{"formula": "NH2-terminated α-cristobalite SiO2(101) (4.9 NH2/nm²)", "case": "band of the torsion of CH3 bonded to N (one mode per cell) at the reacting site after the step N-H* + Hf(NEtMe)4 → N-Hf(NEtMe)3* + HNEtMe, 1.6 nm² surface cell", "xc": "DFT-PBEsol", "remark": "not checked against measurements; one of several forms of this termination; the product may have lower forms; rough, from few k-points", "IR intensity per cell summed over both in-plane directions [km/mol]": 12}
{"formula": "clean Si(111)-2×2 with adatoms", "case": "band of the antisymmetric Si-H stretch of SiH2 bonded to C and Si (one mode per cell) at the reacting site after the step SiH3CH3(g) → SiH2CH3* + H* (at an adatom and the nearest rest atom (bare Si and bare Si)), 1.5 nm² cell", "xc": "DFT-PBEsol", "remark": "not checked against measurements; the product may have lower forms", "IIR per cell (E ⊥ surface) [km/mol]": 0.2}
{"formula": "β-Si3N4(0001) with 6.0 NH2 and 6.0 NH per nm²", "case": "band of the antisymmetric deformation of CH3 bonded to Si (6 modes per cell) at the reacting site after the step N-H* + SiMe3Cl → N-SiMe3* + HCl, 1.5 nm² cell", "xc": "r2SCAN+rVV10", "remark": "not checked against measurements; the product may have lower forms", "IIR per cell (E ⊥ surface) [km/mol]": 5.7}